DFT results

Within GGA-PBEsol, Na2OsRuF12 (C2) is found to have a Ru–neighbour distance averaged over the 6 closest atoms of 1.864 Å and an Os–neighbour distance averaged over the 6 closest atoms of 1.883 Å.